Computed values

When the reaction PCl3 → PCl2* + Cl* (opening one of the surface's Si-O bonds) on dried a-SiO$_{2}$ with strained, exposed Si sites and 1.4 free OH/nm² (at a gas pressure of 10 Pa, in a 1.45 nm² simulation cell) is calculated with transition-state theory on HSE06-D3(BJ)//r2SCAN+rVV10 (remark: r2SCAN+rVV10 missed its lab check on sticking probabilities; one patch of a glass that a learned potential made; the product can fall back, so it assumes a further step that takes 1 s; the slab has a lower form), the base-10 logarithm of the per-site net rate in s⁻¹ at 150 °C, assuming no competing reactions is 1.6, the base-10 logarithm of the per-site net rate in s⁻¹ at 250 °C, assuming no competing reactions is 1.2, the base-10 logarithm of the per-site net rate in s⁻¹ at 350 °C, assuming no competing reactions is 0.5 and the base-10 logarithm of the per-site net rate in s⁻¹ at 450 °C, assuming no competing reactions is -1.3.
We ran transition-state theory on r2SCAN+rVV10 on the reaction [C5H7O2]* + AlMe2(OiPr) → Me* + [C5H7O2]AlMe(OiPr)* (AlMe2(OiPr) = isopropoxodimethylaluminium) at a full inhibitor layer of acetylacetone (enol) (bound by Hacac → C5H7O2* + ½ H2; 2.7 per nm²) on bare Cu(111) (1.48 nm² cell, gas at 10 Pa) (remark: not checked against measurements; a product has no bond to the surface, and might desorb; from a constrained structure, not a true saddle; with estimated vibrations) and found that its base-10 logarithm of the per-site net rate in s⁻¹ at 150 °C, assuming no competing reactions is 4.4, its base-10 logarithm of the per-site net rate in s⁻¹ at 250 °C, assuming no competing reactions is 4.3 and its base-10 logarithm of the per-site net rate in s⁻¹ at 350 °C, assuming no competing reactions is 4.2.
We ran transition-state theory on rev-vdW-DF2//r2SCAN+rVV10 on the reaction Ru(tmm)(CO)3 → Ru(tmm)(CO)2* + CO (Ru(tmm)(CO)3 = tricarbonyl(trimethylenemethane)ruthenium) at a full inhibitor layer of CF3COOH (bound by CF3COOH + NH2* → C2O2F3* + NH3; 3.4 per nm²), less one molecule per cell, on amorphous Si$_{3}$N$_{4}$ surface with 4.3 NH$_{2}$ nm⁻² and 4.3 NH nm⁻² (at a gas pressure of 10 Pa, in a 1.16 nm² simulation cell) (remark: not checked against measurements; an unconfirmed saddle; its edge-sharing tetrahedra may be unusually reactive; one patch of a glass that a learned potential made; the slab has a lower form; with estimated vibrations) and found that its base-10 logarithm of the per-site net rate in s⁻¹ at 150 °C, assuming no competing reactions is -16.5, its base-10 logarithm of the per-site net rate in s⁻¹ at 250 °C, assuming no competing reactions is -13.4 and its base-10 logarithm of the per-site net rate in s⁻¹ at 350 °C, assuming no competing reactions is -11.3.
We ran transition-state theory on r2SCAN+rVV10 on the reaction MoCl5 → MoCl4* + Cl* at a full inhibitor layer of tris(dimethylamino)(methyl)silane (bound by SiMe(NMe2)3 → SiC5H15N2* + C2H6N*; 1.3 per nm²) on clean molybdenum (110) surface (at a gas pressure of 10 Pa, in a 1.54 nm² simulation cell) (remark: not checked against measurements; an upper limit; the adsorbed precursor is ionized, so this holds only at about one per cell; the inhibitors move aside, over an unknown barrier; with estimated vibrations) and found that its base-10 logarithm of the per-site net rate in s⁻¹ at 250 °C, assuming no competing reactions is 4.1, its base-10 logarithm of the per-site net rate in s⁻¹ at 400 °C, assuming no competing reactions is 4.1 and its base-10 logarithm of the per-site net rate in s⁻¹ at 550 °C, assuming no competing reactions is 3.6.
When the reaction Ru(EtCp)2 → C14H17Ru* + H* (by C-H scission; Ru(EtCp)2 = bis(ethylcyclopentadienyl)ruthenium) at a full inhibitor layer of butanethiol (bound by BuSH → C4H9S* + ½ H2; 5.7 per nm²), less one molecule per cell, on clean ruthenium (0001) surface (at a gas pressure of 10 Pa, in a 1.57 nm² simulation cell) is calculated with transition-state theory on optB88-vdW//r2SCAN+rVV10 (remark: not checked against measurements; an unconfirmed saddle; assumes that the H is carried off; with estimated vibrations), the base-10 logarithm of the per-site net rate in s⁻¹ at 150 °C, assuming no competing reactions is -2.0, the base-10 logarithm of the per-site net rate in s⁻¹ at 250 °C, assuming no competing reactions is -1.9 and the base-10 logarithm of the per-site net rate in s⁻¹ at 350 °C, assuming no competing reactions is -1.8.
We ran transition-state theory on r2SCAN+rVV10 on the reaction Hf(NMe2)4 → C8H23HfN4* + H* (by C-H scission; Hf(NMe2)4 = tetrakis(dimethylamido)hafnium) at a full inhibitor layer of (dimethylamino)trimethylsilane (bound by SiMe3(NMe2) → SiC5H14N* + ½ H2; 2.0 per nm²) on clean cobalt (0001) surface (at a gas pressure of 10 Pa, in a 1.47 nm² simulation cell) (remark: not checked against measurements; an unconfirmed saddle; assumes that the H is carried off; the inhibitors move aside, over an unknown barrier; with estimated vibrations) and found that its base-10 logarithm of the per-site net rate in s⁻¹ at 150 °C, assuming no competing reactions is -7.8, its base-10 logarithm of the per-site net rate in s⁻¹ at 250 °C, assuming no competing reactions is -7.4 and its base-10 logarithm of the per-site net rate in s⁻¹ at 350 °C, assuming no competing reactions is -7.0.
We ran transition-state theory on optB88-vdW//r2SCAN+rVV10 on the reaction O-H* + Ti(NMe2)4 → O-Ti(NMe2)3* + HNMe2 (Ti(NMe2)4 = tetrakis(dimethylamido)titanium) on OH-terminated amorphous HfO$_{2}$ (6.7 OH nm⁻²) (at a gas pressure of 10 Pa, in a 1.19 nm² simulation cell) (remark: r2SCAN+rVV10 missed its lab check on sticking probabilities; includes a rearrangement of the surface; one patch of a glass that a learned potential made; other bonds change too) and found that its base-10 logarithm of the per-site net rate in s⁻¹ at 150 °C, assuming no competing reactions is 4.2, its base-10 logarithm of the per-site net rate in s⁻¹ at 250 °C, assuming no competing reactions is 4.2, its base-10 logarithm of the per-site net rate in s⁻¹ at 350 °C, assuming no competing reactions is 4.1 and its base-10 logarithm of the per-site net rate in s⁻¹ at 450 °C, assuming no competing reactions is 4.0.
We ran transition-state theory on rev-vdW-DF2//r2SCAN+rVV10 on the reaction O-H* + RuCpEt(CO)2 → O-Ru(C5H5)(CO)2* + C2H6 (RuCpEt(CO)2 = dicarbonyl(cyclopentadienyl)(ethyl)ruthenium) on hydroxylated monoclinic ZrO2(-111), with 4.5 bridging OH per nm² (1.33 nm² cell, gas at 10 Pa) (remark: this method missed its lab check on sticking probabilities; the saddle may be that of another motion; with estimated vibrations) and found that its base-10 logarithm of the per-site net rate in s⁻¹ at 150 °C, assuming no competing reactions is -12.8, its base-10 logarithm of the per-site net rate in s⁻¹ at 250 °C, assuming no competing reactions is -10.5, its base-10 logarithm of the per-site net rate in s⁻¹ at 350 °C, assuming no competing reactions is -8.9 and its base-10 logarithm of the per-site net rate in s⁻¹ at 450 °C, assuming no competing reactions is -7.8.
When the reaction OH* + triazole → C2H2N3* + H2O (triazole = 1,2,4-triazole) on amorphous Al2O3 with 7.2 OH per nm² (1.11 nm² cell, gas at 10 Pa) is calculated with transition-state theory on ωB97M-V//r2SCAN+rVV10 (remark: r2SCAN+rVV10 missed its lab check on sticking probabilities; a lower path may exist; includes a surface proton's move; one patch of a glass that a learned potential made; other bonds change too; the slab has a lower form), the base-10 logarithm of the per-site net rate in s⁻¹ at 150 °C, assuming no competing reactions is -1.3, the base-10 logarithm of the per-site net rate in s⁻¹ at 250 °C, assuming no competing reactions is 1.8, the base-10 logarithm of the per-site net rate in s⁻¹ at 350 °C, assuming no competing reactions is 2.0 and the base-10 logarithm of the per-site net rate in s⁻¹ at 450 °C, assuming no competing reactions is 1.6.
When the reaction C3H9OSi* + H2O → C3H10OSi + OH* at a full inhibitor layer of (dimethylamino)trimethylsilane (bound by SiMe3(NMe2) + H* → SiC3H9* + C2H7N; 3.4 per nm²) on OH-terminated amorphous TiO$_{2}$ (4.1 OH nm⁻²) (at a gas pressure of 10 Pa, in a 1.46 nm² simulation cell) is calculated with transition-state theory on HSE06-D3(BJ)//r2SCAN+rVV10 (remark: r2SCAN+rVV10 missed its lab check on layers' densities and losses; one patch of a glass that a learned potential made), the base-10 logarithm of the per-site net rate in s⁻¹ at 150 °C, assuming no competing reactions is -4.6, the base-10 logarithm of the per-site net rate in s⁻¹ at 250 °C, assuming no competing reactions is -3.5, the base-10 logarithm of the per-site net rate in s⁻¹ at 350 °C, assuming no competing reactions is -2.8 and the base-10 logarithm of the per-site net rate in s⁻¹ at 450 °C, assuming no competing reactions is -2.3.
We ran transition-state theory on optB88-vdW//r2SCAN+rVV10 on the reaction O-H* + MoO2Cl2 → O-MoOCl2(OH)* on OH-terminated amorphous Ta$_{2}$O$_{5}$ (4.7 OH nm⁻²) (at a gas pressure of 10 Pa, in a 1.27 nm² simulation cell) (remark: r2SCAN+rVV10 missed its lab check on sticking probabilities; a lower path may exist; a proton moves first, over the path's highest saddle; includes a surface proton's move; one patch of a glass that a learned potential made; other bonds change too; the product can fall back, so it assumes a further step that takes 1 s; the slab has a lower form) and found that its base-10 logarithm of the per-site net rate in s⁻¹ at 150 °C, assuming no competing reactions is 1.8, its base-10 logarithm of the per-site net rate in s⁻¹ at 250 °C, assuming no competing reactions is 1.5, its base-10 logarithm of the per-site net rate in s⁻¹ at 350 °C, assuming no competing reactions is -0.2 and its base-10 logarithm of the per-site net rate in s⁻¹ at 450 °C, assuming no competing reactions is -2.1.
When the reaction O-H* + Hf(NMe2)4 → O-Hf(NMe2)3* + HNMe2 (with further changes of bonds; Hf(NMe2)4 = tetrakis(dimethylamido)hafnium) on amorphous Si2N2O with 1.7 NH2, 3.4 OH and 3.4 NH per nm² (1.18 nm² cell, gas at 10 Pa) is calculated with transition-state theory on r2SCAN+rVV10 (remark: this method missed its lab check on sticking probabilities; crowded by its periodic images; its edge-sharing tetrahedra may be unusually reactive; one patch of a glass that a learned potential made; other bonds change too; the adsorbed molecule has a nearly broken bond; the slab has a lower form; with estimated vibrations), the base-10 logarithm of the per-site net rate in s⁻¹ at 150 °C, assuming no competing reactions is 4.1, the base-10 logarithm of the per-site net rate in s⁻¹ at 250 °C, assuming no competing reactions is 3.0, the base-10 logarithm of the per-site net rate in s⁻¹ at 350 °C, assuming no competing reactions is 1.0 and the base-10 logarithm of the per-site net rate in s⁻¹ at 450 °C, assuming no competing reactions is -0.4.
We ran transition-state theory on optB88-vdW//r2SCAN+rVV10 on the reaction Ti(NMe2)4 → C8H23N4Ti* + H* (by C-H scission; Ti(NMe2)4 = tetrakis(dimethylamido)titanium) on clean tungsten (110) surface (at a gas pressure of 10 Pa, in a 1.13 nm² simulation cell) (remark: r2SCAN+rVV10 missed its lab check on sticking probabilities) and found that its base-10 logarithm of the per-site net rate in s⁻¹ at 150 °C, assuming no competing reactions is 4.2, its base-10 logarithm of the per-site net rate in s⁻¹ at 250 °C, assuming no competing reactions is 4.2, its base-10 logarithm of the per-site net rate in s⁻¹ at 350 °C, assuming no competing reactions is 4.1 and its base-10 logarithm of the per-site net rate in s⁻¹ at 450 °C, assuming no competing reactions is 4.1.
We ran transition-state theory on optB88-vdW//r2SCAN+rVV10 on the reaction RuCpEt(CO)2 → Ru(C5H5)Et(CO)* + CO (RuCpEt(CO)2 = dicarbonyl(cyclopentadienyl)(ethyl)ruthenium) on model native oxide of W: a-WO$_{3}$, 4.1 OH nm⁻² (at a gas pressure of 10 Pa, in a 1.46 nm² simulation cell) (remark: r2SCAN+rVV10 missed its lab check on sticking probabilities; may be too low, as electrons probably enter the slab's coarsely sampled conduction band; one patch of a glass that a learned potential made; with estimated vibrations) and found that its base-10 logarithm of the per-site net rate in s⁻¹ at 150 °C, assuming no competing reactions is -12.9, its base-10 logarithm of the per-site net rate in s⁻¹ at 250 °C, assuming no competing reactions is -10.6, its base-10 logarithm of the per-site net rate in s⁻¹ at 350 °C, assuming no competing reactions is -9.1 and its base-10 logarithm of the per-site net rate in s⁻¹ at 450 °C, assuming no competing reactions is -7.9.
We ran transition-state theory on rev-vdW-DF2//r2SCAN+rVV10 on the reaction O-H* + RuO4 → O-RuO3(OH)* on Cu2O(100) with 5.6 bridging OH per nm² (a model of copper's native oxide) (1.43 nm² cell, gas at 10 Pa) (remark: this method missed its lab check on sticking probabilities; a lower path may exist; a structure isn't fully relaxed; an electron probably moves on adsorption; its electronic state is in doubt; the path was followed in a higher electronic state; the product can fall back, so it assumes a further step that takes 1 s) and found that its base-10 logarithm of the per-site net rate in s⁻¹ at 150 °C, assuming no competing reactions is -5.5, its base-10 logarithm of the per-site net rate in s⁻¹ at 250 °C, assuming no competing reactions is -4.7, its base-10 logarithm of the per-site net rate in s⁻¹ at 350 °C, assuming no competing reactions is -4.7 and its base-10 logarithm of the per-site net rate in s⁻¹ at 450 °C, assuming no competing reactions is -5.8.
When the reaction [C2H6N]* + Ru(EtCp)(dmpd) → dmpd* + [C2H6N]Ru(EtCp)* (Ru(EtCp)(dmpd) = (2,4-dimethylpentadienyl)(ethylcyclopentadienyl)ruthenium) at a full inhibitor layer of bis(dimethylamino)dimethylsilane (bound by SiMe2(NMe2)2 → SiC4H12N* + C2H6N*; 1.1 per nm²), less one molecule per cell, on clean TiN(100) surface (at a gas pressure of 10 Pa, in a 1.78 nm² simulation cell) is calculated with transition-state theory on optB88-vdW//r2SCAN+rVV10 (remark: not checked against measurements; a structure isn't fully relaxed; from a constrained structure, not a true saddle; its electronic state is in doubt; other bonds change too; with estimated vibrations), the base-10 logarithm of the per-site net rate in s⁻¹ at 150 °C, assuming no competing reactions is -34.4, the base-10 logarithm of the per-site net rate in s⁻¹ at 250 °C, assuming no competing reactions is -28.0 and the base-10 logarithm of the per-site net rate in s⁻¹ at 350 °C, assuming no competing reactions is -23.7.
We ran transition-state theory on r2SCAN+rVV10 on the reaction Hf(NMe2)4 → Hf(NMe2)3* + NMe2* (Hf(NMe2)4 = tetrakis(dimethylamido)hafnium) on OH-terminated amorphous InGaZnO$_{4}$ (6.9 OH nm⁻²) (at a gas pressure of 10 Pa, in a 1.16 nm² simulation cell) (remark: this method missed its lab check on sticking probabilities; a lower, reacted state exists; crowded by its periodic images; one patch of a glass that a learned potential made; the product can fall back, so it assumes a further step that takes 1 s; the saddle may be that of another motion; the slab has a lower form; with estimated vibrations) and found that its base-10 logarithm of the per-site net rate in s⁻¹ at 150 °C, assuming no competing reactions is -11.1, its base-10 logarithm of the per-site net rate in s⁻¹ at 250 °C, assuming no competing reactions is -9.0, its base-10 logarithm of the per-site net rate in s⁻¹ at 350 °C, assuming no competing reactions is -7.7 and its base-10 logarithm of the per-site net rate in s⁻¹ at 450 °C, assuming no competing reactions is -7.1.